* monoclinic cobalt vanadium sulfide CoVS3 (space group P2_1/m), Va_S× center (4-fold site), 30-atom cell, from the pure elements: r2SCAN (remark: doubtful: it includes the strain energy of another functional's geometry) formation energy 1.73 eV
* Zr4Pt4SiGe3 (space group Pm): MGGAC calculated band gap 0.00 eV